Calculated properties

When He_i in Zr4MoC5 in R-3m is calculated with r2SCAN, the binding energy of one added He atom is -3.98 eV, the volume that one added He atom takes up is 12.1 Å³ and the change of the cell's net moment with one He atom added is 0.00 μB.
When Mg15HgC8 in F-43m is calculated with r²SCANh, the calculated band gap is 1.7 eV.
When Hf5IrAl2 in I4/mcm is calculated with r2SCAN, the volume is 20 Å³/atom.
We ran r2SCAN on the (221) surface of A15 Nb3Al in Pm-3n and found that its work function is 3.9 eV.